DFT results

According to r2SCAN, K2Zn(SO4)2 (P21/c) has a mean Bader atomic volume of potassium of 19.9 Å3, a mean Bader atomic volume of zinc of 9.7 Å3, a mean Bader atomic volume of sulfur of 3.5 Å3 and a mean Bader atomic volume of oxygen of 16.3 Å3. According to r²SCAN+U, Bi2ZnCrO6 (P1, #1) has a mean Bader atomic volume of bismuth of 18.4 Å3, a mean Bader atomic volume of zinc of 9.3 Å3, a mean Bader atomic volume of chromium of 7.0 Å3 and a mean Bader atomic volume of oxygen of 12.4 Å3. According to r2SCAN, Pd4AgSb (C2/m, #12) has a mean Bader atomic volume of palladium of 16.1 Å3, a mean Bader atomic volume of silver of 15.3 Å3 and a mean Bader atomic volume of antimony of 17.3 Å3. According to r2SCAN, Mg2FeIr5Si2 (P4/mbm, #127) has a mean Bader atomic volume of magnesium of 5.4 Å3, a mean Bader atomic volume of iron of 10.2 Å3, a mean Bader atomic volume of iridium of 22.0 Å3 and a mean Bader atomic volume of silicon of 7.9 Å3. According to r2SCAN, Hf2Au2Al (Cmmm, #65) has a mean Bader atomic volume of hafnium of 16.0 Å3, a mean Bader atomic volume of gold of 23.0 Å3 and a mean Bader atomic volume of aluminum of 15.0 Å3. At the r2SCAN level, CaCoGe3 (I4mm, #107) shows a mean Bader atomic volume of calcium of 13.4 Å3, a mean Bader atomic volume of cobalt of 15.0 Å3 and a mean Bader atomic volume of germanium of 20.2 Å3. According to r2SCAN, Sc8CSe3S4 (R-3m, #166) has a mean Bader atomic volume of scandium of 10.8 Å3, a mean Bader atomic volume of carbon of 19.9 Å3, a mean Bader atomic volume of selenium of 27.5 Å3 and a mean Bader atomic volume of sulfur of 25.4 Å3. According to r²SCAN+U, RbPu2Cl5 (I4/mcm, #140) has a mean Bader atomic volume of rubidium of 28.0 Å3, a mean Bader atomic volume of plutonium of 22.5 Å3 and a mean Bader atomic volume of chlorine of 30.6 Å3. According to r2SCAN, Y4GeS3 (R-3m, #166) has a mean Bader atomic volume of yttrium of 15.6 Å3, a mean Bader atomic volume of germanium of 32.4 Å3 and a mean Bader atomic volume of sulfur of 28.1 Å3. According to r²SCAN+rVV10, NbOI2 (C2, #5) has a mean Bader atomic volume of niobium of 13.1 Å3, a mean Bader atomic volume of oxygen of 14.6 Å3 and a mean Bader atomic volume of iodine of 40.4 Å3. At the r2SCAN level, LaRh6In5 (Cmmm) shows a mean Bader atomic volume of lanthanum of 18.1 Å3, a mean Bader atomic volume of rhodium of 18.7 Å3 and a mean Bader atomic volume of indium of 15.8 Å3. According to r²SCAN+rVV10, Fr2CeAg2Te4 (C2/m, #12) has a mean Bader atomic volume of francium of 43.3 Å3, a mean Bader atomic volume of silver of 22.6 Å3, a mean Bader atomic volume of cerium of 21.3 Å3 and a mean Bader atomic volume of tellurium of 43.0 Å3.